According to PET-OMat-S (machine-learned potential), La2MnFeO6 (lanthanum manganese iron oxide) (Fm-3m) has a shear modulus (Hill average) of 53.63 GPa, a Young's modulus (Hill average) of 138.9 GPa, an elastic constant C11 of 147.8 GPa, an elastic constant C12 of 95.83 GPa, an elastic constant C44 of 86.70 GPa and a Poisson's ratio (Hill average) of 0.295.

At the DFT-PBEsol level, HfTaCN (P3m1) (on the lattice of HfWCN) shows a density of states within about 0.2 eV of the Fermi level of 0.630 states/eV per atom and a mean Fermi velocity of 3.359 10⁵ m/s.

According to DFT-PBEsol, KRbMn2F6 (potassium rubidium manganese fluoride) (Fm-3m) (+2.25% biaxial strain parallel to (001), zero out-of-plane strain) has a net moment of 0.00 μB/atom.

At the DFT-PBEsol level, a two-dimensional crystal of ZrS3 (zirconium sulfide) shows a mean in-plane Young's modulus of the sheet of 88.50 N/m.

According to DFT-PBEsol, Ru3Ni (Pmmm) (at 2.5 GPa) has a volume of 12.6 Å³/atom.

At the DFT-PBEsol level, AlTaO4 (C2/m) (-3% biaxial strain in the (001) plane) (remark: doubtful) shows a hole mass (harmonic mean over directions) of 2.401 m_e.

At the DFT-PBEsol level, PbZrO2Se (P4/mmm) shows a mean electron mass of 0.12 m_e.

According to DFT-PBEsol, CuAuO2 (copper gold oxide) (R-3m) has a density of 8.668 g/cm³, a mean distance to the nearest neighbour of 1.886 Å, a lattice constant a of 3.479 Å, a lattice constant c of 16.04 Å and a mean distance from the Au site to its 6 nearest neighbours of 2.197 Å.